Computed values

Formula	System	Method	Quadrupole coupling eQVzz/h of ⁶⁹Ga [MHz]	Net spin on the atom (in its Voronoi cell) [electrons]
GaN (gallium nitride)	defect pair of Mn at the Ga position and Sc at the Ga position, charge +1, spin 3/2, about Cs symmetry, nucleus: Ga with 4 N at 1.93 to 2.01 Å, 3.15 Å from the atom with the most spin, mean of 2 alike	DD-PBE0 on HSE06 geometries	21.3	0.007
monoclinic gallium oxide	defect pair of F at the O position and Li at the Ga position, charge 0, spin 1/2, on the Ga site with 4 O at a mean 1.84 Å and the O site with 3 Ga at a mean 1.91 Å, about C1 symmetry, nucleus: Ga with 6 O at 1.92 to 2.08 Å, 2.02 Å from the atom with the most spin	PBEsol on HSE06 geometries	-7.41	-0.005